Simulation summary

crystal; system; functional; remark; atomic s spin population ρ_s in the PAW sphere [electrons]; p component of the local spin magnetization in the PAW sphere [electrons]; net spin of d character in the atom's projector augmented-wave sphere [electrons]
amorphous InGaZnO4; "Zn atom (neighbours O at 1.91, 2.06, 2.06 and 2.22 Å; H at 1.61 Å; nearest metal In at 2.94 Å; 1.61 Å from the defect) at interstitial H (charge 0; as H on metal; nearest metals Zn at 1.6 Å, In at 2.0 Å, Zn at 2.5 Å, Zn at 2.7 Å and Ga at 3.0 Å)"; LAK on r2SCAN geometries; "a learned potential made the glass; the structure isn't a minimum in HSE06; this form is never the stable one in HSE06"; -0.001; -0.006; 0.094